formula, space group, system, method, result
LaCe2Fe3Ge9, "Fmm2, orthorhombic", (001)-plane biaxial strain: +0.5%, DFT-PBEsol, electronic DOS in a window of about ±0.4 eV centered on the Fermi energy 1.386 states/eV per atom; energy difference ΔE with respect to the unstrained lattice 0.590 meV atom⁻¹; average in-plane stress (σ_xx + σ_yy)/2 (tensile > 0) 0.977 GPa
ordered Hf2.5Zr0.5Se4, "P1, triclinic", -0.5% uniaxial deformation along [001], WC, electronic DOS in a window of about ±0.4 eV centered on the Fermi energy 0.495 states/eV per atom
InB7P6As2, "P3m1, trigonal", (0001)-plane biaxial strain: +1.6%, DFT (LDA), electronic DOS in a window of about ±0.4 eV centered on the Fermi energy 0.123 states/eV per atom
ordered Cd0.5Zn0.5O, "Pmmm, orthorhombic", at a pressure of 8 GPa, rVV10, electronic DOS in a window of about ±0.4 eV centered on the Fermi energy 0.160 states/eV per atom
TaW3S7Te, "P3m1, trigonal", -1.5% uniaxial deformation along [11-20], r2SCAN+D3(BJ), electronic DOS in a window of about ±0.4 eV centered on the Fermi energy 0.211 states/eV per atom; energy difference ΔE with respect to the unstrained lattice 3.054 meV atom⁻¹; applied uniaxial stress (σ > 0 for tension) -3.400 GPa
Co2AlSi, "Fm-3m, cubic", spin-unpolarized, GW (G0W0@PBE), electronic DOS in a window of about ±0.4 eV centered on the Fermi energy 0.851 states/eV per atom
Sc6O3N2, "C2/m, monoclinic", -, DFT-HSE06, electronic DOS in a window of about ±0.4 eV centered on the Fermi energy 0.296 states/eV per atom
Nb6Ni7, R-3m, -, optB86b-vdW, electronic DOS in a window of about ±0.4 eV centered on the Fermi energy 1.135 states/eV per atom
MoAs, "P63/mmc, hexagonal", -, HSE12s+SOC, electronic DOS in a window of about ±0.4 eV centered on the Fermi energy 0.348 states/eV per atom
SrCa3Hf4Sb8, R-3m, -, SG4, electronic DOS in a window of about ±0.4 eV centered on the Fermi energy 0.265 states/eV per atom
Ca3Ag2Sn2As4, "P-3m1, trigonal", "+1% biaxial strain parallel to (0001), zero out-of-plane strain", DFT (LDA), electronic DOS in a window of about ±0.4 eV centered on the Fermi energy 0.155 states/eV per atom
C12H8N2Te4, "P-1, triclinic", -, r2SCAN+D3(BJ), electronic DOS in a window of about ±0.4 eV centered on the Fermi energy 0.086 states/eV per atom; G_VRH 9.19 GPa; E_VRH 23.81 GPa; ν_H 0.296